Calculated properties

r²SCAN+rVV10 predicts that tetragonal Sr2AlO3H (space group No. 107) (-1.5% biaxial strain in the (110) plane) has a cell volume per atom of 12 Å³/atom.
mBEEF gives orthorhombic Al4NAs3 (space group No. 38) (+0.5% biaxial strain in the (001) plane) an elastic strain energy of 0.342 meV atom⁻¹ and a half-trace of the in-plane stress tensor (compression negative) of 0.644 GPa.